Computed values

a-SiO2, surface OH number density = 4.1 per nm², etch step (*O)Si(OH)3 + H2O(g) → *OH + Si(OH)4(g) (H2O breaking the last Si-O back bond, with a neighbouring group of the surface as the proton's relay; once the site has reacted with 1 H2O), at one SiO₄ unit with initial-state Si–O distances of 1.61, 1.62, 1.63 and 1.64 Å, lateral cell area 1.45 nm² / rev-vdW-DF2//r²SCAN+rVV10 (remark: r2SCAN+rVV10 missed its lab check on barriers; a higher saddle may lie on the way; one patch of a glass that a learned potential made; one site of one small amorphous model; the surface is metastable, as it has a lower form) / activation barrier relative to the adsorbed state 1.31 eV / maximum energy climb along the path through desorption, from any state to a later one 1.45 eV
β-Si3N4(0001) with surface Si-H and NH densities of 6.0 and 6.0 nm⁻², etch step (*N)2(*NH)SiH + HF(g) + NH3(g) → (*N)(*NH)SiHF + *NH + NH3(g) (HF breaking the Si-N back bond (to *N), with NH3 as the proton's relay), simulation cell of 1.50 nm² / HSE06-D3(BJ)//r²SCAN+rVV10 with a ωB97M-V cluster correction (remark: r2SCAN+rVV10 missed its lab check on barriers) / activation barrier relative to the adsorbed reactants 1.17 eV / barrier height relative to the separated reactants 0.15 eV / E(TS) − E(adsorbed products) 0.45 eV
hydroxylated monoclinic HfO2(-111) surface bearing 2.3 terminal OH and 2.3 bridging OH per nm², reaction O-H* + AlHMe2 → O-AlMe2* + H2 (first ligand exchange), in-plane supercell area of 1.31 nm² / HSE06-D3(BJ)//r²SCAN+rVV10 (remark: r2SCAN+rVV10 missed its lab check on barriers) / energy barrier relative to the adsorbed reactants 0.97 eV / E_TS relative to the separated reactants -1.85 eV / E(TS) − E(adsorbed products) 1.35 eV
Ge(100)-(2×1):I with one I on each dimer atom, etch step (*Ge)2(*GeI)GeI + H2O(g) → (*Ge)2GeI(OH) + *GeHI (H2O breaking the Ge-Ge dimer bond), surface area of 1.28 nm² per cell / HSE06-D3(BJ)//r²SCAN+rVV10 (remark: r2SCAN+rVV10 missed its lab check on barriers) / activation barrier relative to the adsorbed state 2.22 eV / TS energy relative to separated reactants 2.01 eV / activation energy of the reverse reaction 0.80 eV
hydroxylated monoclinic ZrO2 (-111) with terminal OH, bridging OH and H2O densities of 2.3, 2.3 and 2.3 nm⁻² respectively, reaction O-H* + Ta(NMe2)5 → O-Ta(NMe2)4* + HNMe2 (first ligand exchange), A = 1.33 nm² per surface cell / r²SCAN+rVV10 (remark: this method missed its lab check on barriers) / activation barrier relative to the adsorbed state 0.10 eV / transition state energy with respect to the isolated reactants -0.87 eV / reverse activation barrier measured from the adsorbed final state 0.50 eV
H-terminated Si(100)-(2×1) with one H per dimer atom, reaction Si-H* + Mg(EtCp)2 → Si-Mg(EtCp)* + EtCpH (ligand exchange on a hydrogen-ended surface), in-plane supercell area of 1.18 nm² / r²SCAN+rVV10 (remark: not checked against measurements) / energy barrier relative to the adsorbed reactants 1.31 eV / E_TS relative to the separated reactants 0.60 eV / E(TS) − E(adsorbed products) 0.61 eV / largest energy rise from any state to any later state along the reaction coordinate, including product desorption 1.31 eV
clean (111)A surface of GaAs with 2×2 reconstruction, reaction CCl4(g) → CCl3* + Cl* (dissociative adsorption; CCl3 goes to the As atom and Cl to the Ga atom) at two bonded surface atoms (bare Ga and bare As), A = 1.66 nm² per surface cell / RPBE//r²SCAN+rVV10 (remark: r2SCAN+rVV10 missed its lab check on barriers) / activation barrier relative to the adsorbed state 0.39 eV / transition state energy with respect to the isolated reactants 0.63 eV / reverse reaction barrier, largest minimum-to-saddle-point rise 0.53 eV / overall energy barrier (largest rise from any state to a later one) 0.63 eV
TiO2 with an amorphous structure, reaction Ti-O + H2S → Ti-SH + H-O of one molecule with one Ti-O bond, breaking one 1.88 Å bond, chosen for its low saddle-point energy, between an attacked Ti with 6 O ligands and a leaving O linking 3 Ti at 94° and 131° to the bond / r²SCAN+rVV10 (remark: barely checked against measurements; a learned potential made the glass; other bonds change too; probably about 0.2 eV too low, to judge by coupled cluster on molecules; the search is unsure in glasses with a metal; the attacked bond doesn't fully break; a higher saddle may lie on the way) / E_act with respect to the molecule's most favorable state next to the bond 0.51 eV
amorphous-state HfF4, ligand transfer F* + Ga(CH3)3 → CH3* + GaF(CH3)2, which hands CH3 to a top Hf atom (originally bonded to 6 F), surface area of 1.39 nm² per cell / r²SCAN+rVV10 (remark: this method missed its lab check on barriers; a higher saddle may lie on the way; one site of one small amorphous model) / activation barrier relative to the adsorbed state 0.06 eV / TS energy relative to separated reactants -0.92 eV / reverse reaction barrier with the products still adsorbed 0.04 eV
InF3(01-12), ligand transfer F* + SnCl4 → Cl* + SnFCl3, which hands Cl to a top In atom (originally bonded to 6 F), surface area of 1.17 nm² per cell / HSE06-D3(BJ)//r²SCAN+rVV10 (remark: r2SCAN+rVV10 missed its lab check on barriers; a higher saddle may lie on the way; a lower path may exist; the barrier may be largely the molecule's release from another site; the saddle may be that of another motion) / activation barrier relative to the adsorbed state 0.82 eV / TS energy relative to separated reactants -0.51 eV / backward barrier from an intermediate 0.40 eV
fluorinated α-Al2O3(0001) with 10.2×10¹⁴ F/cm², ligand transfer F* + Si(CH3)3(NMe2) → NMe2* + SiF(CH3)3, which hands NMe2 to a top Al atom (originally bonded to 2 O and 2 F), surface area of 1.37 nm² per cell / HSE06-D3(BJ)//r²SCAN+rVV10 (remark: r2SCAN+rVV10 missed its lab check on barriers; the starting site has a lower form) / activation barrier relative to the adsorbed state 1.22 eV / TS energy relative to separated reactants -0.36 eV / reverse reaction barrier with the products still adsorbed 0.25 eV / maximum energy climb along the path through desorption, from any state to a later one 1.23 eV
bare GaP(110), etch step HF(g) → F (on 1 Ga) + H (on 1 P) (HF splitting its H-F bond, starting over Ga and P), 1.25 nm² cell / r²SCAN+rVV10 (remark: not checked against measurements) / activation barrier relative to the adsorbed state 0.16 eV / TS energy relative to separated reactants -0.52 eV / activation energy of the reverse reaction 0.53 eV
zinc-blende ZnS(110), with one H2S for each top Zn, a third of them split into SH and H, reaction S-H* + Si2Cl6 → S-Si(SiCl3)Cl2* + HCl (first ligand exchange; SiCl3 = trichlorosilyl), 1.22 nm² cell / ωB97M-V//r²SCAN+rVV10 (remark: r2SCAN+rVV10 missed its lab check on barriers; the reference surface relaxed to a lower form) / activation barrier relative to the adsorbed state 0.68 eV / transition state energy with respect to the isolated reactants 0.08 eV / reverse activation barrier measured from the adsorbed final state 0.67 eV / overall barrier height, largest energy difference between any state and a later, higher one, counting desorption 0.68 eV